We ran PBEsol ΔSCF on r2SCAN+rVV10 geometries on a Ru atom (bonded to 4 O) of intact adsorbed RuO4 on (111) face of TiN with NH filling all positions of the missing next nitrogen layer (at a coverage of 1.08/nm²) (remark: not checked against measurements; an idealized termination; a bond of the surface opens; less sure for a transition metal in a compound) and found that its XPS chemical shift of Ru 3d5/2 vs. Ru bonded to 4 O in RuO4(g) (adsorbate-free surface work function added) is -9.79 eV.
When a Ru atom (bonded to 5 O, and to 2 Mo of the surface) of intact adsorbed Ru(acac)3 on clean Mo(110) surface (at a coverage of 0.65/nm²) is calculated with PBEsol ΔSCF on r2SCAN+rVV10 geometries (remark: not checked against measurements; partly dissociated, with a bond stretched by over 18%; at best metastable, as a reacted form is lower; less sure for a transition metal in a compound), the core-level Ru 3d5/2 binding-energy shift (relative to Ru bonded to 10 C in gaseous RuCp2, after adding the adsorbate-free surface's work function) is -0.75 eV.
We ran PBEsol ΔSCF on r2SCAN+rVV10 geometries on a Ru atom (in C8H10O2Ru; bonded to 6 C, and to 2 W of the surface) of the adsorbed product of the step Ru(dmbd)(CO)3 → Ru(dmbd)(CO)2* + CO* (dmbd = 2,3-dimethylbutadiene) on bare W(110) (coverage 0.88 per nm²) (remark: not checked against measurements; the product may have lower forms; less sure for a transition metal in a compound) and found that its core-level Ru 3d5/2 binding-energy shift (relative to Ru bonded to 7 C in gaseous Ru(dmbd)(CO)3, after adding the adsorbate-free surface's work function) is -2.07 eV.
When a Ru atom (in HO2Ru; bonded to H and 2 O, and to C of the surface) of reacted RuO4 (split into HORu (with H from the slab, on C) and 3 × O (on Si)) on (111) face of silicon in which each topmost atom carries one CH3 (at a coverage of 0.87/nm²) is calculated with HSE06 ΔSCF on r2SCAN+rVV10 geometries (remark: not checked against measurements; other products may be lower; less sure, as electrons probably drifted into a level that the hole pulls down; less sure for a transition metal in a compound), the ΔEB(Ru 3d5/2) relative to Ru bound to 4 O in RuO4(g) is -10.72 eV.